First-principles data

## orthorhombic ordered Ba0.5Sr2.5FeGaO6 [Amm2, no. 38], O_i
r2SCAN+U results
binding energy of an extra oxygen atom to the host lattice: 0.90 eV
relaxation volume Ω_rel of an interstitial oxygen atom: -0.2 Å³
change in total magnetic moment of the cell on adding one O atom: 2 Bohr magnetons
magnitude of the volume change on inserting one O atom: 0.2 Å³